compound  symmetry  case  functional  remark  result
B interstitial at the Σ3 (112)[1-10] symmetric tilt grain boundary in CsCl-type RuAl  -  1 solute atom per 0.87 nm²  DFT (PBEsol)  not checked against measurements  effect of solute on work of separation, per solute atom, Rice-Wang (positive = cohesion-enhancing, negative = embrittling), ground-state solute site on either fracture surface -0.47 eV
tetragonal PTa  I4_1md  freestanding 1.16 nm (100) film, number of atomic layers N = 7  PBEsol on rescaled r²SCAN geometries  -  electronic density of states at the Fermi energy, N(EF) 0.403 states/(eV atom)
amorphous In-Ga-Zn-O (In:Ga:Zn = 1:3:2)  -  O atom (bonded to 2 In and 2 Zn at 1.97 to 2.26 Å), quenched sample no. 7, free of defects  HSE06 on r²SCAN geometries  such values missed their lab check; a learned potential made the glass; the sign means little, as η is near 1  ¹⁷O quadrupolar coupling constant C_Q -1.58 MHz
Cl-substituted Si(100)-(2×1):OH,H (3.4 Cl/nm² replacing OH, originally one OH and one H per dimer with every OH on the same side of the row)  -  recoil ejection of SiCl from the surface, SiCl recoiling as a unit along the outward normal, bound to the surface by 3 Si–Si bonds, its Si initially 1.95 Å below the uppermost atom, 1.18 nm² supercell at 0 K  r2SCAN meta-GGA  -  mean length of its Si-Si bonds to the surface (before the kick) 2.37 Å; Si-Cl bond length within the group (before the kick) 2.07 Å; total QTAIM charge of the group prior to recoil -0.12 e
SiHCl3 on 4H-SiC(0001) terminated by one OH group per surface Si atom  -  molecularly adsorbed at 1.02 per nm²  rev-vdW-DF2//r²SCAN+rVV10  not checked against measurements; an idealized termination  Ead (negative values indicate attraction to the surface) -0.31 eV
the gas-phase dissociation WF5(NHMe)⁺ → WF5⁺ + NHMe  -  -  ωB97M-V//ωB97X-D3(BJ)  not checked against measurements; the ion is at best metastable  ΔE of dissociation at 0 K 2.72 eV
dissociation of adsorbed CHNH into HCN* and H* on Si-terminated C54 TiSi2(111)  -  -  optB88-vdW//rev-vdW-DF2  the same calculation in rev-vdW-DF2 missed its lab check  activation barrier relative to the adsorbed reactant 1.20 eV
hexagonal GaN  P6_3mc  growth-type intrinsic stacking fault (I1) on (0001), ε⊥ = −3% (tension positive), energies as enthalpies at the resulting constant normal stress  PBEsol on r²SCAN geometries  not checked against measurements  fault energy per unit area 26.8 mJ/m²
reaction H2O* + Cl* → HCl* + OH* on the Al/Sc-terminated Al3Sc(111) surface  -  -  RPBE//rev-vdW-DF2  -  activation barrier with respect to the separately adsorbed reactants 0.89 eV
ZrO2  P42/nmc  interstitial Ar  r²SCAN with HSE06 band edges  a lower state may be missing; the carriers may be the host's own; the host's gap may be too narrow; the carriers probably lie mostly on the host's atoms  (+2/0) CTL above the VBM 2.12 eV; (+2/0) CTL below the CBM 3.59 eV; acceptor ionization energy (0/-1) 5.15 eV; (0/-1) CTL below the CBM 0.56 eV
Si-term. B20-CoSi(110), clean flat surface  -  cut leaving the top layer 0.39 Å over a (Si) layer, smallest surface repeat unit  PBEsol + Boltzmann transport  the same calculation in r2SCAN missed its lab check on pure metals; leaves out conduction by topological surface states  surface diffuseness 1 − p (0 = fully specular) 0.147; thickness-normalized surface resistivity contribution, Δρ·t per surface, thick film, current-direction average 27.64 μΩ cm nm; Δρ·d per surface, thick-film limit, I ∥ [001] 32.75 μΩ cm nm; Δρ·d per surface, thick-film limit, I ∥ [1-10] 22.59 μΩ cm nm; unrelaxed 1 − p, with p the Fuchs specularity parameter (0 for specular reflection) 0.130; resistivity increase due to surface scattering times film thickness, per surface, for thick films with specularity set to zero 187.44 μΩ cm nm
monoclinic (P21/c) ZrO2 with Y on 6.25% of the cation sites and Nb on 6.25% of the cation sites  -  clamped to the polar phase's (001) plane at 0% biaxial strain, in its own lowest orientation, one quasi-random Zr28Y2Nb2O64 cell  r²SCAN+rVV10  not checked against measurements  shortest axis of the pseudocubic unit cell 5.069 Å; pseudocubic lattice parameter bpc, with apc ≤ bpc ≤ cpc 5.276 Å; pseudocubic long-axis length 5.276 Å